First-principles data

Within r²SCAN ΔSCF on r²SCAN+rVV10 geometries, a C atom (bonded to 3 H and C; C-C 1.53 Å; one of 3 alike) of gaseous (tert-butylimido)tris(ethylmethylamido)tantalum (Ta(NtBu)(NEtMe)3) (in the isolated-molecule limit) (remark: its lab check passed, but lacked some of these elements) is found to have a core-level C 1s binding energy (from the vacuum level, calibrated to one measured line) of 289.69 eV, a core-level C 1s binding-energy shift (relative to C bonded to 4 H in gaseous CH4) of -1.15 eV, an initial-state part of the C 1s shift (relative to C bonded to 4 H in gaseous CH4) of -0.06 eV and a final-state (screening) part of the C 1s shift (relative to C bonded to 4 H in gaseous CH4) of -1.09 eV.

Within r²SCAN+rVV10, a Si atom (bonded to 2 N and 2 C) of intact adsorbed SiMe2(NMe2)2 on bare (110) face of NiAl (adsorbed at a surface density of 1.08 × 10¹⁴ per cm²) is found to have a bond length Si-N of 1.80 Å, a shortest bond length Si-C of 1.85 Å, a longest bond length Si-C of 1.87 Å and a height above the adsorbate-free surface's top heavy atom of 3.4 Å.

Within PBEsol, O segregants at the asymmetric 52.2° Σ75 (3 -4 0)/(2 -11 10) grain boundary in fcc Rh (energetically lowest configuration sampled, 3.69 solute atoms per square nanometre) (remark: not checked against measurements; the solute changed the boundary's structure; a lower structure may exist) is found to have a segregation energy from its most stable site in bulk Rh (negative if bound) (mean per solute atom) of -2.00 eV.

O diffusion along the (10-13)[1-210] symmetric tilt grain boundary in hcp Ru was studied in PBEsol (remark: the same calculation in r2SCAN missed its lab check), where its migration barrier of the interstitial O (along [1-210]) equals 0.61 eV and its migration barrier of the interstitial O (along [30-3-2]) equals 2.09 eV.

Within r²SCAN, the C-H pair (C_O–H_i) in beta-gallium(III) oxide (space group #12) (charge +3, at a 3-fold site of O, C1 but nearly Cs symmetry) is found to have a bond length C-H (at the defect) of 1.090 Å and a net spin moment of 0 μB.

a T-phase (P42/nmc) Hf0.5Zr0.5O2 (110) film with 4 layers of metal ions and vacuum on both sides (2 O replaced (2 F for each) per 26 Å² surface cell per side, layer-by-layer Hf/Zr ordering, indices of the 3.6 × 3.6 × 5.2 Å bulk cell) was studied in r²SCAN+rVV10 (remark: not checked against measurements; the film left that phase as it relaxed, and what it became depends on the search; the k-mesh can miss a band edge), where its ionisation energy (mean of both faces) equals 7.76 eV, its electron affinity (mean of both faces) equals 3.30 eV and its computed band gap (counting any surface states) equals 4.46 eV.

Within scalar-relativistic r²SCAN, a free pair of neutral cesium and tungsten atoms (unrestricted formalism, lowest electronic state obtained) is found to have a net number of unpaired spins (1.5 Å apart) of 3, a net number of unpaired spins (1.6 Å apart) of 3, a net number of unpaired spins (1.8 Å apart) of 3, a net number of unpaired spins (2 Å apart) of 5, a net number of unpaired spins (2.2 Å apart) of 5 and a net number of unpaired spins (2.4 Å apart) of 5.

Within ωB97X-D3(BJ), gaseous SnCl2(OMe)⁻ (singlet, anion of: dichloro(methoxo)tin) is found to have a Sn-Cl distance (center to ligand) of 2.482 Å, a Sn-O distance of 2.016 Å, a Cl-Sn-Cl angle of 95 degrees and a Cl-Sn-O angle of 96 degrees.

Within optB88-vdW//rev-vdW-DF2, MoOF3 on the (110) surface of molybdenum precovered with 10.7 oxygen atoms per nm² (simulation cell of 1.12 nm² in the surface plane) (remark: the same calculation in rev-vdW-DF2 missed its lab check on clean surfaces; the layer rearranges into a higher form than its reference, and a lower one may exist; the layer has a lower arrangement that the search missed) is found to have an adsorption energy (negative if bound) of -2.60 eV and a change in adsorption energy from the clean surface (positive if weaker) of 1.67 eV.

an K atom dissolved interstitially in amorphous SrTiO3 (EF at midgap) was studied in PBEsol on r²SCAN geometries (remark: not checked against measurements; a learned potential made the glass), where its most stable charge state equals 1 e.

Within PBE0-D3(BJ)//ωB97X-D3(BJ), the gas-phase dissociative ionization e⁻ + GeF4(NHMe2) → GeF3(NHMe2)⁺ + F + 2 e⁻ (remark: not checked against measurements) is found to have a thermochemical threshold energy at 0 K of 11.64 eV.

Within ωB97M-V/SMD//B3LYP-D4, the first transition state in the aqueous cleavage of the Si-O bond of SiH3-OH by HF2⁻ (3 further explicit waters, etchant at 1 mol/L, associative path; at this point: Si-F forms and 2 H transfers) is found to have a Si-O Wiberg bond order (bond to the leaving group) of 0.72, an intrinsic atomic orbital charge on the central Si of 1.04 e, an intrinsic atomic orbital charge on the leaving O of -0.91 e and a Si-F Wiberg bond order (forming bond) of 0.19.

Within rev-vdW-DF2, the reaction CH2NH* → CH2N* + H* on Al-terminated θ-CuAl2(001) is found to have a N-H distance in the transition state (breaking bond) of 1.56 Å, a magnitude of the transition state's imaginary frequency (rigid slab) of 1281 cm-1, a net Bader charge on the adsorbate in the transition state of -2.17 e and a zero-point correction to the forward barrier of -0.22 eV.

gaseous NiOCl (name: chlorooxonickel) was studied in B2GP-PLYP-D3(BJ)//ωB97X-D3(BJ) (remark: not checked against measurements; lacks the spin-orbit correction), where its adiabatic ionization energy (the cation is rearranged) equals 9.98 eV.

Within PBEsol on rescaled r²SCAN geometries, interstitial O (O_i) in TiSi (titanium monosilicide) (space group #62) (preferred site, O from H2O with H2 evolution) (remark: not checked against measurements) is found to have a solution energy (without zero-point energy) of 1.26 eV and a solution energy (with zero-point energy from r2SCAN) of 1.04 eV.

Within LAK on r²SCAN geometries, a Zn atom (neighbours O at 1.88, 1.93, 1.98 and 2.32 Å; nearest metal In at 2.80 Å; 4.78 Å from the defect) at an O vacancy holding one H (charge 0; as H on metal; the missing O was bonded to 2 In and 2 Zn; nearest metals Zn at 1.7 Å, Zn at 1.7 Å, In at 2.7 Å, Ga at 3.0 Å and In at 3.2 Å) in a-InGaZnO4 cooled at a rate of 270 × 10¹² K/s (remark: not checked against measurements; a learned potential made the glass; the structure isn't a minimum in HSE06; it may ionize in a larger cell; the isotropic part lacks core polarization; this form is never the stable one in HSE06) is found to have an isotropic ⁶⁷Zn hyperfine coupling of -5.4 MHz, a principal ⁶⁷Zn hyperfine value (smallest in size) of 7.3 MHz, a principal ⁶⁷Zn hyperfine value (middle in size) of -9.2 MHz and a principal ⁶⁷Zn hyperfine value (largest in size) of -14.3 MHz.

The removal of one surface atom as InBr(g) on InP(110) (initially clean) + 0.7 HBr(ads) per nm² (lateral cell area of 1.47 nm²) was studied in RPBE//r²SCAN+rVV10 (remark: not checked against measurements; an upper bound), where its removal energy (at the easiest site found, with any ligands taken from the surface) equals 1.56 eV.

Within ωB97M(2)//PBE0-D3(BJ), the gas-phase reaction [Ge(OH)2]2 → 2 Ge(OH)2 (remark: not checked against measurements) is found to have a dissociation enthalpy at 298 K of 89.1 kJ/mol.

The initial uptake of (2,4-dimethylpentadienyl)(ethylcyclopentadienyl)ruthenium after the inhibitor bis(dimethylamino)dimethylsilane (100 Pa; a layer with a one-molecule gap in each cell wherever it stays, which leaves SiOCH with none) on bare Ru(0001) surface versus a methylated amorphous SiO2 surface used to model SiOCH, with 2.8 Si-CH3 and 1.4 OH per nm² (precursor partial pressure 10 Pa) was studied in transition-state theory on r²SCAN+rVV10 (no better than guessing on published processes) (remark: this method missed its lab check on sticking probabilities; first steps on ideal surfaces, not a film's selectivity; one patch of a glass that a learned potential made; the slab may have a lower form; this approach missed its lab check on selectivity; uptake on Ru(0001) may be too high; uptake on SiOCH may be too low), where its log10 of the uptake rate on Ru(0001) over that on SiOCH (250 °C) equals 11.0 and its log10 of the uptake rate on Ru(0001) over that on SiOCH (350 °C) equals 9.5.

Within r²SCAN, an O atom (bonded to 1 In, 1 Ga and 1 Zn; 3.31 Å from the defect) at interstitial H (charge -1; as H on metal; nearest metals Zn at 1.7 Å, In at 1.9 Å, Zn at 3.2 Å, Ga at 3.3 Å and Ga at 3.3 Å) in amorphous In-Ga-Zn-O (In:Ga:Zn = 1:1:2) (remark: such values missed their lab check; a learned potential made the glass; usually not the lowest form at this charge; the sign means little, as η is near 1) is found to have a quadrupole coupling C_Q of ¹⁷O of 4.35 MHz and a field-gradient asymmetry η of 0.91.

gaseous MnI(CO)3 (name: tricarbonyliodomanganese) was studied in B2GP-PLYP-D3(BJ)//ωB97X-D3(BJ) (remark: not checked against measurements; a ground state's spin is unsure; spin-contaminated; probably a little low, as the bonds to iodine come out too short), where its vertical electron affinity equals 1.38 eV.

the first intermediate in the aqueous cleavage of the Si-O bond of Si(OH)2-O in the ring Si(OH)2O(SiH2O)2 (a cluster model of strained SiO2) by water (helped by H3PO4) (3 further explicit waters, etchant at 1 mol/L, associative path; at this point: adduct) was studied in ωB97M-V/SMD//B3LYP-D4, where its Si-O Wiberg bond order (bond to the leaving group) equals 0.68, its intrinsic atomic orbital charge on the central Si equals 1.88 e and its intrinsic atomic orbital charge on the leaving O equals -1.02 e.

Within r²SCAN+rVV10//rev-vdW-DF2, splitting of CCHCH(O)CHC* into co-products CCHCHO* and CHC* on the (111) face of iridium (remark: not checked against measurements) is found to have a reaction energy (each species adsorbed separately) of 0.01 eV.

the gas-phase reaction Ru(tBu-amd)2(CO)2 + H2 → RuH(tBu-amd)(CO)2 + HtBu-amd (tBu-amd: N,N'-di-tert-butylacetamidinato) was studied in ωB97M-V//PBE0-D3(BJ) (remark: not checked against measurements), where its reaction enthalpy at 298 K equals 61.6 kJ/mol, its Gibbs energy of reaction at 298 K and 1 bar equals 25 kJ/mol, its Gibbs energy of reaction at 500 K and 1 bar equals 0.0 kJ/mol and its Gibbs energy of reaction at 700 K and 1 bar equals -24 kJ/mol.